{"compound": "LiSr4Fe3O12", "space_group": "Im-3m, #229", "system": "neutral Fe vacancy defect, 40 atoms per supercell", "method": "HSE", "net spin magnetic moment per cell [Bohr magnetons]": 19.02, "largest single-site spin moment (m_max) [Bohr magnetons]": 3.003}
{"compound": "AlSb", "space_group": "F-43m", "system": "Nb substituting for Al, 1 in 16", "method": "r2SCAN+rVV10", "net spin magnetic moment per cell [Bohr magnetons]": 2, "largest single-site spin moment (m_max) [Bohr magnetons]": 1.475}
{"compound": "Sn3PtS5Se3", "space_group": "Pm", "system": "N substituting for S (site 1 of 5), 1 in 10", "method": "r2SCAN+D3(BJ)", "net spin magnetic moment per cell [Bohr magnetons]": 1, "largest single-site spin moment (m_max) [Bohr magnetons]": 0.757}
{"compound": "TiPdSi", "space_group": "Pnma, #62", "system": "Mn at the Ti position, doped with 12.5% manganese", "method": "GGA-PBEsol", "net spin magnetic moment per cell [Bohr magnetons]": 2.954, "largest single-site spin moment (m_max) [Bohr magnetons]": 3.136}
{"compound": "LiInI4O12", "system": "Sn substituting for I (site 2 of 2) in a sheet, 1 in 8", "method": "LDA", "net spin magnetic moment per cell [Bohr magnetons]": 1, "largest single-site spin moment (m_max) [Bohr magnetons]": 0.577}
{"compound": "cubic antiperovskite Ca3SnO", "system": "P at the Sn position, 1 in every 8 substituted", "method": "HSE", "remark": "doubtful", "net spin magnetic moment per cell [Bohr magnetons]": 1.002}
{"compound": "In4Ga3P6As", "space_group": "Imm2, #44", "system": "neutral In vacancy defect (site 2 of 4), 28 atoms per supercell", "method": "LDA", "remark": "doubtful", "net spin magnetic moment per cell [Bohr magnetons]": 0.448, "largest single-site spin moment (m_max) [Bohr magnetons]": 0.111}
{"compound": "Mn3WO6", "space_group": "R-3, #148", "system": "neutral W vacancy defect (site 2 of 2), 40 atoms per supercell", "method": "r2SCAN+rVV10", "remark": "not the ground state", "net spin magnetic moment per cell [Bohr magnetons]": 54, "largest single-site spin moment (m_max) [Bohr magnetons]": 4.152}
{"compound": "Al6PAs3Sb2", "space_group": "Pm", "system": "neutral As vacancy (site 2 of 3), 24-atom cell", "method": "GGA-PBEsol", "remark": "doubtful", "net spin magnetic moment per cell [Bohr magnetons]": 0.261, "largest single-site spin moment (m_max) [Bohr magnetons]": 0.027}
{"compound": "InGaAl2P4", "space_group": "R3m, #160", "system": "neutral P vacancy defect (next to 1 Al and 3 In), 32 atoms per supercell", "method": "LDA", "remark": "doubtful", "net spin magnetic moment per cell [Bohr magnetons]": 0.000, "largest single-site spin moment (m_max) [Bohr magnetons]": 0.000}
{"compound": "P2WO8", "space_group": "P-1, #2", "system": "H at the O position (site 4 of 6), 1 in every 32 substituted", "method": "r2SCAN+rVV10", "net spin magnetic moment per cell [Bohr magnetons]": 1}
{"compound": "LiAlTe2 (lithium aluminum ditelluride)", "space_group": "I-42d, #122", "system": "Co at the Al position, 1 in every 10 substituted", "method": "vdW-DF-cx", "remark": "doubtful: the moment doesn't fit the electron count, so bands are partly filled on this k-mesh", "net spin magnetic moment per cell [Bohr magnetons]": 3.844, "largest single-site spin moment (m_max) [Bohr magnetons]": 2.270}
{"compound": "Hf2S3Se", "system": "neutral Hf vacancy defect (next to 3 S and 3 Se) in a sheet, 36 atoms per supercell", "method": "HSE", "remark": "doubtful", "net spin magnetic moment per cell [Bohr magnetons]": 2}
{"compound": "Hg2Zn2SeTe3", "space_group": "P-4m2, #115", "system": "vanadium at the Zn position, 1 in every 8 substituted", "method": "GGA-PBEsol", "net spin magnetic moment per cell [Bohr magnetons]": 2.926, "largest single-site spin moment (m_max) [Bohr magnetons]": 2.303}
{"compound": "Mg2GaSbN4", "space_group": "Pmn2_1, #31", "system": "Co at the Ga position, 1 in every 4 substituted", "method": "GGA-PBEsol", "net spin magnetic moment per cell [Bohr magnetons]": 4, "largest single-site spin moment (m_max) [Bohr magnetons]": 2.516}
{"compound": "SnZnSSe", "system": "Br at the Se position in a sheet, doped with 11.1% bromine", "method": "LDA", "remark": "doubtful", "net spin magnetic moment per cell [Bohr magnetons]": 0.500, "largest single-site spin moment (m_max) [Bohr magnetons]": 0.077}
{"compound": "Rb2RhCo2S4", "space_group": "Fmmm, #69", "system": "Ir at the Co position, 1 in every 8 substituted", "method": "AM05+U", "net spin magnetic moment per cell [Bohr magnetons]": 11.93, "largest single-site spin moment (m_max) [Bohr magnetons]": 1.442}
{"compound": "Mg3VO4", "space_group": "P2/c", "system": "neutral Li interstitial, 32-atom cell", "method": "BEEF-vdW", "remark": "doubtful", "net spin magnetic moment per cell [Bohr magnetons]": 0.102, "largest single-site spin moment (m_max) [Bohr magnetons]": 2.599}
{"compound": "SnZrBr6", "space_group": "C2/m, #12", "system": "In at the Sn position, 1 in every 4 substituted", "method": "TASK", "net spin magnetic moment per cell [Bohr magnetons]": 1, "largest single-site spin moment (m_max) [Bohr magnetons]": 0.386}
{"compound": "CrPO5", "space_group": "Cc", "system": "neutral P-on-Cr antisite, 28-atom cell", "method": "r²SCAN", "net spin magnetic moment per cell [Bohr magnetons]": 3, "largest single-site spin moment (m_max) [Bohr magnetons]": 0.926}
{"compound": "wurtzite ZnS", "space_group": "P63mc", "system": "Ag substituting for Zn, 1 in 18", "method": "HSE12s", "remark": "doubtful", "net spin magnetic moment per cell [Bohr magnetons]": 1}
{"compound": "AgMnBr3", "space_group": "C2/m, #12", "system": "Hg at the Ag position, doped with 16.7% mercury", "method": "GGA-PBEsol", "net spin magnetic moment per cell [Bohr magnetons]": 29, "largest single-site spin moment (m_max) [Bohr magnetons]": 4.446}
{"compound": "In6GaAlN8", "space_group": "Pm, #6", "system": "neutral N vacancy defect (site 8 of 8), 32 atoms per supercell", "method": "r²SCAN", "remark": "doubtful", "net spin magnetic moment per cell [Bohr magnetons]": 0.499, "largest single-site spin moment (m_max) [Bohr magnetons]": 0.020}
{"compound": "RbKPtTe2", "space_group": "Imm2, #44", "system": "neutral Rb vacancy defect, 40 atoms per supercell", "method": "v2-sregTM", "remark": "doubtful", "net spin magnetic moment per cell [Bohr magnetons]": 0.414, "largest single-site spin moment (m_max) [Bohr magnetons]": 0.054}
{"compound": "V3CoGaSe8", "space_group": "R3m, #160", "system": "As at the Se position (next to 1 Ga and 3 V), 1 in every 16 substituted", "method": "GGA-PBEsol", "net spin magnetic moment per cell [Bohr magnetons]": 5.806, "largest single-site spin moment (m_max) [Bohr magnetons]": 0.876}
{"compound": "RbK2Bi", "space_group": "Fm-3m, #225", "system": "neutral Rb vacancy defect, 32 atoms per supercell", "method": "r2SCAN+D3(BJ)", "net spin magnetic moment per cell [Bohr magnetons]": 1, "largest single-site spin moment (m_max) [Bohr magnetons]": 0.134}
{"compound": "Cd5Zn3S7Se", "space_group": "P3m1, #156", "system": "neutral Cd vacancy defect (site 3 of 5), 48 atoms per supercell", "method": "r²SCAN", "remark": "doubtful", "net spin magnetic moment per cell [Bohr magnetons]": 0.478, "largest single-site spin moment (m_max) [Bohr magnetons]": 0.101}
{"compound": "zinc metagermanate ilmenite", "system": "Nb at the Ge position, doped with 25% niobium", "method": "PBEsol+U", "remark": "doubtful: the moment doesn't fit the electron count, so bands are partly filled on this k-mesh", "net spin magnetic moment per cell [Bohr magnetons]": 0.640, "largest single-site spin moment (m_max) [Bohr magnetons]": 0.242}
{"compound": "HfVBr6", "space_group": "P-31m, #162", "system": "Se at the Br position, 1 in every 18 substituted", "method": "optB88-vdW", "net spin magnetic moment per cell [Bohr magnetons]": 8, "largest single-site spin moment (m_max) [Bohr magnetons]": 2.554}
{"compound": "CuF3", "space_group": "P6322", "system": "Cd substituting for Cu, 1 in 6", "method": "r²SCAN", "remark": "doubtful", "net spin magnetic moment per cell [Bohr magnetons]": 1, "largest single-site spin moment (m_max) [Bohr magnetons]": 1.127}
{"compound": "Zr3GeO8", "space_group": "I-42m, #121", "system": "Cu at the Ge position, 1 in every 4 substituted", "method": "r²SCAN", "net spin magnetic moment per cell [Bohr magnetons]": 3, "largest single-site spin moment (m_max) [Bohr magnetons]": 1.083}
{"compound": "KCd2F5", "space_group": "Immm, #71", "system": "O at the F position (3-fold site), 1 in every 20 substituted", "method": "GGA-PBEsol", "net spin magnetic moment per cell [Bohr magnetons]": 1, "largest single-site spin moment (m_max) [Bohr magnetons]": 0.791}